PBEsol run on FeNiB (Pnma, #62), Ga substitutional on B (Ga(B)), doped with 25% gallium finished: lattice parameter a = 5.637 Å, unit cell dimension b = 3.093 Å, length of lattice vector c = 6.634 Å, average distance from the impurity site to the 9 nearest atoms = 2.395 Å, relative change in mean atomic volume = 9.750 %
r2SCAN run on Ba3YHf2O9 (P-3m1, #164), K substitutional on Ba (K(Ba)) (site 1 of 2), doped with 11.1% potassium finished: lattice parameter a = 6.020 Å, length of lattice vector c = 7.369 Å, average distance from the impurity site to the 12 nearest atoms = 3.076 Å, relative change in mean atomic volume = -0.131 %
r2SCAN run on Y2RhAl8 (P4/mmm, #123), Zn substitutional on Al (Zn(Al)) (site 3 of 3), doped with 12.5% zinc finished: lattice parameter a = 4.254 Å, length of lattice vector c = 11.17 Å, average distance from the impurity site to the 11 nearest atoms = 2.876 Å, relative change in mean atomic volume = -0.310 %
PBEsol run on FePdNi2N (P4/mmm), Al substituting for Fe, 1 in 6 finished: lattice parameter a = 3.744 Å, length of lattice vector c = 3.827 Å, average distance from the impurity site to the 2 nearest atoms = 2.035 Å, relative change in mean atomic volume = 0.500 %